Computed values

Task: estimate the r2SCAN-D4//ωB97X-D3(BJ) result for the gas-phase dissociative ionization e⁻ + TeMe(NHtBu) → Te(NHtBu) + CH3⁺ + 2 e⁻ (remark: not checked against measurements).
Answer: thermodynamic threshold (T = 0 K) 12.07 eV

Q: What does harmonic transition-state theory on r2SCAN+rVV10//rev-vdW-DF2 give for SiH3Cl* → SiH2Cl* + H* on CoSi(100) (Co/Si-terminated) with 2.6 nm⁻² of preadsorbed acetylacetonate (1.56 nm² cell, acac: acetylacetonate) (remark: the same calculation in rev-vdW-DF2 missed its lab check on clean surfaces' barriers; the barrier may be too high, as the path starts above the reactants' lowest state; the slab's lower magnetic state isn't used)?
A: The base-10 logarithm of the forward reaction rate constant in s⁻¹ at 200 °C is 9.4, the base-10 logarithm of the forward reaction rate constant in s⁻¹ at 300 °C is 10.1, the base-10 logarithm of the forward reaction rate constant in s⁻¹ at 400 °C is 10.6, the log10(k_rev/s⁻¹) at 300 °C, per site at unit coverages is 5.9 and the decadic logarithm of the reactive sticking coefficient at 300 °C in the absence of blocking by the layer is -0.8.

Task: estimate the LDA result for B1 BaO with 1 substitutional Mg on the Ba sublattice per 16-formula-unit supercell (stress-free, space group R3m, pseudocubic axes a ≤ b ≤ c, single domain at 0 K and fixed strain) (remark: not checked against measurements; the cell is polar, so this may be a frozen ferroelectric's response).
Answer: εr along c between E = −1 and +1 MV/cm 44.5, dielectric polarization induced by a c-axis bias of 1 MV/cm of the stiffer polarity 3.72 μC/cm², energy storage density at 1 MV/cm in the stiffer direction along the c axis 1.81 J/cm³, field-induced polarization at 1 MV/cm along c (softer field polarity) 3.98 μC/cm² and energy storage density at 1 MV/cm in the softer direction along the c axis 1.98 J/cm³

Q: What does HSE06 give for H substituting for O in amorphous HfO2 sandwiched between Ru(0001) electrodes (9.0 Å from the electrode's outer plane at interface 1, in the amorphous HfO2, at a site bonded to 3 Hf, 10.5×10¹³ per cm²) (remark: one site in one model; includes another atom's leaving its site; includes a wider rearrangement of the stack; a lone defect's would differ; run without spin; not checked against measurements)?
A: The formation energy with EF at the electrode Fermi level, relative to H2 and O2 molecules is 2.83 eV.

Task: estimate the r2SCAN+rVV10 result for a tetragonal P4mm PbZr0.5Ti0.5O3(001) slab between two Ir-terminated IrAl(001) contacts held at the same potential (16 cation planes thick, ending in (Zr,Ti)O2 below and PbO above, ordered alloy, CsCl-type IrAl strained to fit the film, abrupt single-domain model, polarized away from the top interface) (remark: the same calculation in HSE06 missed its lab check; the electrode is strained by up to 5.7%; carriers spilled into the film in r2SCAN+rVV10, so barriers and fields reflect a pinned band edge, not the interface).
Answer: n-type SBH (polarization away from the interface) 1.28 eV, n-type SBH (polarization into the interface) -0.21 eV, p-type Schottky barrier with polarisation pointing away from the interface 1.54 eV and depth of the valence-band maximum below the electrode Fermi level (P toward the interface) 3.03 eV

Task: estimate the r2SCAN molecular dynamics result for the recoil ejection of Cu from the surface of (110) surface of copper, initially bare, with 11.2 chlorine atoms added per square nanometer (kick along the outward normal to the Cu atom, which has 3 Cu-Cu and 3 Cu-Cl bonds to the surface and lies 0.84 Å below the highest atom, 0.72 nm² cell at 0 K, one trajectory after a recoil of 4.862 eV, the departing fragment being the kicked atoms with any ligands that hung on them, less any that have broken away).
Answer: restoring force on the departing fragment at 155.77 fs 0.85 eV/Å, restoring force on the departing fragment at 200.43 fs 1.67 eV/Å and restoring force on the departing fragment at 262.94 fs 1.84 eV/Å

Q: What does r2SCAN give for a Ga atom (bonded to 5 O; 3.49 Å from the defect) at an O vacancy holding one H (charge +1; as H on metal; the missing O was bonded to 1 In and 2 Ga; nearest metals Ga at 1.9 Å, Ga at 2.1 Å, In at 2.2 Å, Ga at 3.6 Å and Ga at 3.6 Å) in amorphous In-Ga oxide (In:Ga = 1:5) (remark: not checked against measurements; a learned potential made the glass; without the cell's charged background, about 0.2 eV higher per unit of positive charge; with the core hole its sign may differ)?
A: The Ga 1s XPS binding energy shift (initial-state approximation) referenced to the mean of all Ga sites in the defect-free film is 0.12 eV and the initial-state Ga 1s core-level binding energy shift relative to the same atom in the defect-free structure is 0.15 eV.

Q: What does r2SCAN+rVV10 give for a gain peak (mostly the O-H stretch of OH bonded to two Zn) in the infrared difference spectrum (after less before, reacting groups only, field normal to the surface, 20 cm-1 line width) of the step O-H* + O-SiH2(NHtBu)* → (O)2SiH2* + tBuNH2 (earlier: SiH2(NHtBu)2 binds at O-H and loses NHtBu as tBuNH2) on a-InGaZnO4 with 6.9 surface OH sites per nm² (1.2 nm² cell) (remark: such values missed their lab check in r2SCAN+rVV10; one small patch, and a learned potential made the glass; the product may have lower forms)?
A: The harmonic frequency is 3769 cm-1.

Task: estimate the DD-PBE0 on r2SCAN geometries result for an added Ru atom in a-TiSi2O6 (charge 0, mean over cells) (remark: not checked against measurements; a learned potential made the glass; an electronic state is unsure; charge or spin leaves the guest in some cells; a saddle is unconfirmed; a lower path may be missing).
Answer: activation barrier for moving 10 Å from the ground-state site 1.58 eV

Task: estimate the HISS result for an Al vacancy near the pseudomorphic Al0.25Ga0.75N/GaN(0001) interface (1.6 Å into the Al0.25Ga0.75N from interface 1, the Ga face, (0001), of GaN against Al0.25Ga0.75N, at a site bonded to 4 N, Fermi level at the VBM of GaN, against fcc Al) (remark: one site in one model; a hybrid's energy for a metal is a doubtful reference; not checked against measurements).
Answer: E_form(q = 0) 10.06 eV, E_form(q = -1) 11.77 eV, E_form(q = -2) 14.00 eV and E_form(q = -3) 16.60 eV

Task: estimate the HSE06 result for an As vacancy near the pseudomorphic In0.5Ga0.5P/GaAs(001) interface (2.1 Å into the GaAs from interface 1, at a site bonded to 4 Ga) (remark: one site in one model; the defect moves or rebonds away from this site; includes a wider rearrangement of the stack; not converged with the cell's size; this method missed its lab check).
Answer: U_eff (q = -2) -0.49 eV

Q: What does HSE06 give for S on the O site adjacent to C on the O site in quartz (SiO2) in P3221 (charge +1, spin 1/2, about C1 symmetry, nucleus: S with 1 C at 1.76 Å and 2 Si at 2.18 to 2.27 Å, part of the defect, 1.76 Å from the atom with the most spin)?
A: The atomic spin population (Voronoi partitioning) is 0.096 electrons, the local s-channel spin population (PAW-sphere projection) is 0.006 electrons, the site-projected net spin of p character (PAW sphere) is 0.028 electrons and the integrated d spin density inside the atomic PAW sphere is 0.020 electrons.